First-principles data

Within HSE06, orthorhombic lanthanum oxyorthosilicate [#36] is found to have a computed energy band gap of 5.25 eV. As measured, La2SiO5 (P21/c) has an optical gap of 4.94 eV (undoped, indirect-allowed Tauc plot, diffuse reflectance).

Sr8Ca7AuO16 [P-1] was studied in r2SCAN0, where its computed energy band gap equals 2.93 eV.

tetragonal LaAlN [#129] was studied in HSE06, where its computed energy band gap equals 0.00 eV.

tetragonal ordered Al$_2$PI$_{1.5}$Br$_{1.5}$ [#82] was studied in PBE0, where its computed energy band gap equals 3.84 eV.